Calculated properties

We ran DFT-PBEsol on LaY2AlO6 (space group R3) and found that its direction-averaged optical dielectric constant is 4.512, its direction-averaged n(0) is 2.124 and its birefringence (ne − no) is -0.123.
When a (110)-oriented surface of B1 Pd2 (space group Pnnm) (slab thickness = 6.9 Å) is calculated with PET-OMat-S (machine-learned potential), the surface formation energy is 1.2 J/m^2.
We ran DFT-HSE06 on Cd4 S1 Se1 Te2 (space group Cm) and found that its heat of formation is -0.6 eV per atom.
When neutral V_Se (next to 1 Sn and 2 Ta) in a sheet of Se6 Sn2 Ta1 (27-atom cell, chemical potentials of the pure elements) is calculated with DFT-r2SCAN, the defect formation enthalpy ΔHf is 1.6 eV.